At the PET-OMat-S (machine-learned potential) level, HfTi2Ni4Sb4 [Ama2] shows a modulus of rigidity (Hill average) of 55.10 GPa, an E_Hill of 141.0 GPa, a Poisson's ratio (Voigt–Reuss–Hill average) of 0.279, a longitudinal sound velocity vl (polycrystalline) of 4.780 km s⁻¹, an aggregate shear-wave velocity VS of 2.646 km s⁻¹ and a θD from the mean sound velocity of 328.3 K.